Simulation summary

| Formula | Space group | Case | Method | Lowest zone-center optical phonon frequency (negative if imaginary) [1/cm] |
|---|---|---|---|---|
| rhombohedral PtSnHfSe6 | R3 | external pressure of 1.5 GPa | HSE06+D3(BJ) | 21.72 |
| trigonal Cu9Au2Pd | P-3m1 | - | r²SCAN | 71.05 |